DFT results

As measured, InP (F-43m) has a surface energy of 0.86 J/m² (single crystal, (110) face, indentation bend fracture).
Q: What does vdW-DF-cx give for the (10$\bar{1}$0) wurtzite InP surface (10.8 Å film) (remark: doubtful: it includes the strain energy of another functional's geometry)?
A: The specific surface energy is 0.68 J m-2.

Q: What does PET-OMAD-S+D3(BJ) (machine-learned potential) give for the (10$\bar{1}$0) wurtzite MgTe surface (4.0 Å film)?
A: The specific surface energy is 0.46 J m-2.

Task: estimate the DFT (LDA) result for the (11$\bar{2}$0) Cd$_2$NF surface [R$\bar{3}$m, #166] (5.2 Å film).
Answer: specific surface energy 1.44 J m-2

Task: estimate the DFT (LDA) result for the (11-20) surface of In3NAs2 [P3m1] (8.0 Å film).
Answer: specific surface energy 0.42 J m-2

Q: What does MACE-MPA-0 (machine-learned potential) give for the (10$\bar{1}$0) wurtzite CdSe surface [P6$_3$mc, #186] (7.6 Å film)?
A: The specific surface energy is 0.23 J m-2.

Task: estimate the DFT-r2SCAN result for the (10$\bar{1}$0) YMg$_2$ Laves phase surface (15.6 Å film) (remark: doubtful: it includes the strain energy of another functional's geometry).
Answer: specific surface energy 0.99 J m-2

Task: estimate the DFT-PBE result for the (010) AlCo surface [C2/m, #12] (5.8 Å film).
Answer: specific surface energy 2.02 J m-2

Task: estimate the DFT (LDA) result for the (0001) Al$_3$Lu surface [P6$_3$/mmc, #194] (9.2 Å film) (remark: doubtful: it includes the strain energy of another functional's geometry).
Answer: specific surface energy 1.46 J m-2